Q: What does r2SCAN ΔSCF on HSE06 geometries give for an O atom (bonded to 2 Si at 1.61 to 1.62 Å with an angle of 138°; 2.0 Å from the defect's centre; 3.5 Å into the amorphous SiO2 from the interface) at a Si dangling bond (backed by three O) with added F (charge 0; 2.6 Å into the amorphous SiO2 from the interface) in a stack of model 4 of the SiO2/Si(001) interface (remark: atoms' shifts narrowly missed their lab check; one small model of the interface)?
A: The core-level O 1s binding-energy shift (relative to the mean line inside the amorphous SiO2 without the defect) is -0.05 eV.

Q: What does r2SCAN with a full core hole give for the mean spectrum of 8 random O atoms in amorphous In-Zn-O with In:Zn = 1:2 (non-defective cell, melt-quench realization 2, spectrum broadened by 1 eV, photon energies calibrated using the experimental ZnO peak) (remark: not checked against measurements; a learned potential made the glass)?
A: The peak cross-section of the O K-edge absorption (1st of 2 peaks) is 0.93 Mb and the peak cross-section of the O K-edge absorption (2nd of 2 peaks) is 0.76 Mb.

Task: estimate the RPBE//rev-vdW-DF2 result for the reaction Rh(Me-amd)(CO)2* → Rh(CO)2* + Me-amd* on Rh(111) precovered with 10.2 Si per nm² (1.57 nm² cell, Me-amd: N,N'-dimethylacetamidinate) (remark: the surface itself rearranges).
Answer: activation barrier from the adsorbed reactant 0.09 eV and energy of the transition state relative to the gas-phase reactant -1.68 eV

Q: What does HSE06 on r2SCAN geometries give for Mn on B's site at the B core of the 30° Shockley partial in BP (space group F-43m) (Burgers vector 1/6⟨112⟩, line along ⟨110⟩, glide plane (111), core structure: glide set, with its core atoms paired along the line, one defect per 12.8 Å of line) (remark: not checked against measurements)?
A: The most stable charge state (at the core, Fermi level at mid-gap) is 0.00 e, the most stable charge state (in the bulk, Fermi level at mid-gap) is -1 e, the transition level above the bulk valence band (+1/0, at the core) is 0.68 eV, the transition level above the bulk valence band (+2/0, in the bulk) is 0.05 eV and the transition level above the bulk valence band (0/-1, in the bulk) is 0.93 eV.

Task: estimate the DFT-r2SCAN result for B on C's site next to interstitial C in C (space group Fd-3m) (charge 0, C1 but nearly Cs symmetry, atom: the defect's B, with 5 C as neighbours).
Answer: single-atom (Einstein) wavenumber (stiffest axis, with all other atoms held) 957 cm-1, single-atom (Einstein) wavenumber (middle axis, with all other atoms held) 940 cm-1 and single-atom (Einstein) wavenumber (softest axis, with all other atoms held) 879 cm-1

Task: estimate the DFT (LDA) result for polar orthorhombic (Pca21) ZrO2 with Sr on 6.25% of the cation sites and compensating vacancies on 3.12% of the O sites (ε = -2% (biaxial), (001) film, Zr30Sr2O62 SQS supercell, uniform P reversal, oxygen moving across the cation planes via a Pbcm structure) (remark: not checked against measurements).
Answer: switching barrier 104.9 meV per formula unit, energy of the reversed state relative to the start, with the dopants left in place 0.0 meV per formula unit and spontaneous polarization (half the charge switched along c) 62.4 μC/cm²

Task: estimate the rev-vdW-DF2 result for the band of the antisymmetric C-H stretch of CH3 bonded to C (2 modes per cell) at the reacting site before the step O-H* + O-Ru(EtCp)* → (O)2Ru* + EtCpH (earlier: Ru(EtCp)(dmpd) binds at O-H and loses dmpd as Hdmpd; dmpd = 2,4-dimethylpentadienyl) on amorphous SiO2 with 4.1 OH per nm² (1.5 nm² cell) (remark: not checked against measurements; one small patch, and a learned potential made the glass).
Answer: infrared intensity (per cell, field normal to the surface) 0.1 km/mol

Task: estimate the DFT-PBEsol result for a single Bi adatom at an A step (with a square microfacet) of Ti(0001).
Answer: energy at the step's foot relative to the terrace -0.559 eV

Q: What does B3LYP-D4/C-PCM give for the first intermediate in the aqueous cleavage of the Hf-O bond of Hf(OSiH3)2(OH)-OSiH3 (a cluster model of a silicate of Hf) by HF (3 further explicit waters, etchant at 1 mol/L, a path on which the metal first binds the new group; at this point: with the bond whole and a new group other than water on the metal)?
A: The Hf-O distance (bond to the leaving group) is 2.075 Å, the Hf-F distance (new bond) is 2.014 Å and the angle between the new bond and the bond to the leaving group is 163 degrees.

Q: What does r2SCAN+rVV10 give for O-deficient, Er-doped monoclinic ZrO2 (P21/c), 6.25% of cation sites holding Er and 1.56% of O sites empty for charge neutrality (film constrained in plane to the (001) net of the polar phase, biaxially strained by -2%, own lowest-energy orientation, alloy modeled by one Zr30Er2O63 SQS) (remark: not checked against measurements)?
A: The energy relative to the polar Pca21 film is -12.2 meV per formula unit.

Task: estimate the r2SCAN+rVV10 result for the reaction Y-O + NH3 → Y-NH2 + H-O of one molecule with one Y-O bond in Y2Si2O7 glass (at one 2.39 Å bond picked for a low transition state, with the attacked Y bonded to 8 O, and the leaving O to 1 Si and 2 Y at angles of 92° and 112° to the bond, before the molecule comes) (remark: a learned potential made the glass).
Answer: Bader charge of the attacked Y 2.27 e and Bader charge of the leaving O -1.57 e

Task: estimate the RPBE//rev-vdW-DF2 result for the reaction Ir(EtCp)(CO)2* → Ir(cyclo[C(CHCH3)CHCHCHCH])(CO)2* + H* on Ir(111) (remark: an adsorbate's ring lies on the surface, and has nearly left its metal).
Answer: activation barrier from the adsorbed reactant 0.62 eV

Task: estimate the r2SCAN with semicore states result for an O atom (bonded to 3 In and 1 Zn at 2.04 to 2.32 Å) in In-Ga-Zn oxide (amorphous, 2:1:3 metal atomic ratio) (quenched structure 7, no defects) (remark: such values missed their lab check; a learned potential made the glass).
Answer: quadrupole coupling C_Q of ¹⁷O 3.62 MHz

Task: estimate the DD-PBE0 on HSE06 geometries result for Al on Si's site next to a vacancy of O in ZrSiO4 (space group I41/amd) (charge 0, spin 1/2, about Cs symmetry, nucleus: Zr with 8 O at 2.12 to 2.28 Å, 3.63 Å from the atom with the most spin) (remark: the isotropic part lacks core polarization).
Answer: axial ⁹¹Zr hyperfine coupling b (A∥ = a + 2b) -1.58 MHz

Q: What does PBEsol on HSE06 geometries give for N on O's site next to N on O's site in monoclinic ZrO2 (space group P21/c) (charge -1, spin 1/2, on the O site with 4 Zr at a mean 2.21 Å and the O site with 4 Zr at a mean 2.21 Å, about Ci symmetry, nucleus: Zr with 6 O at 2.07 to 2.27 Å and 1 N at 2.27 Å, 2.27 Å from the atom with the most spin, mean of 2 alike) (remark: this charge is never the stable one; the isotropic part is numerically unsure by about 3 MHz; the isotropic part lacks core polarization)?
A: The isotropic ⁹¹Zr hyperfine coupling a is -10.5 MHz.

Q: What does DD-r2SCAN give for a Co_Al center in alpha-aluminium oxide (net spin moment: 3 μB for charge -1, 2 μB for charge -2) (remark: such barriers missed their lab check, and real ones can be far lower)?
A: The classical capture barrier from the configuration-coordinate curves (electron capture at charge -1) is 0.19 eV and the Marcus capture barrier (electron capture at charge -1) is 0.17 eV.